Simulation summary

Within DFT-HSE06, Al<sub>2</sub>LaY (P4/mmm) (remark: doubtful: it includes the strain energy of another functional's geometry) is found to have a formation energy of -0.5 eV per atom.

Hg<sub>3</sub>Te<sub>5</sub>Zn<sub>2</sub> (R-3m) was studied in SG4 (remark: doubtful: it includes the strain energy of another functional's geometry), where its formation energy equals -0.1 eV per atom.

Within DFT-r2SCAN, TiZn<sub>3</sub>Zr<sub>2</sub> (P4/mmm) is found to have a formation energy of -0.3 eV per atom.

Cu<sub>3</sub>O<sub>4</sub>P (P-43m) was studied in MS0, where its formation energy equals -1.1 eV per atom.

Within DFT-PBEsol, CeFeGe<sub>2</sub> (Cmcm) is found to have a formation energy of -0.5 eV per atom.

STe<sub>5</sub>Zn<sub>6</sub> (P3m1) was studied in rSCAN (remark: doubtful: it includes the strain energy of another functional's geometry), where its formation energy equals -0.6 eV per atom.

Ti2Au3 (Cmcm) was studied in BEEF-vdW (remark: doubtful: it includes the strain energy of another functional's geometry), where its formation energy equals -0.3 eV per atom.

Nb<sub>3</sub>SeTe (Cmcm) was studied in DFT (LDA) (remark: doubtful: it includes the strain energy of another functional's geometry), where its formation energy equals -0.5 eV per atom.

Within DFT-PBEsol, GaGe<sub>2</sub>Ru<sub>3</sub> (P6<sub>3</sub>/mmc) is found to have a formation energy of 0.0 eV per atom.

Within MACE-MPA-0 (machine-learned potential), GaIn<sub>3</sub>N<sub>4</sub> (P3m1) is found to have a formation energy of -0.1 eV per atom.

Within DFT-r2SCAN, Ti4AlSn (P-6m2) is found to have a formation energy of -0.4 eV per atom.

Within SG4, C<sub>2</sub>Ge<sub>3</sub>Pb (P3m1) is found to have a formation energy of 0.8 eV per atom.